Ru4Al3Sn (space group #229) | rMS-RPBEl (remark: doubtful: it includes the strain energy of another functional's geometry) | mixing energy relative to RuAl and RuSn in the Pm-3m structure: -5.059 meV/atom